DFT results

crystal & symmetry & theory & cell volume per atom [A^3/atom] \\
\hline
monoclinic ordered Ge$_{0.75}$Si$_{1.25}$C & Pm & PBE & 13.8 \\